NaBa4Bi3O [I4/mcm], +1% uniaxial strain along [001]; DFT (PBEsol) (remark: doubtful: the gap is so narrow that the bands may be inverted); hole effective mass (harmonic mean over directions) 0.563 m0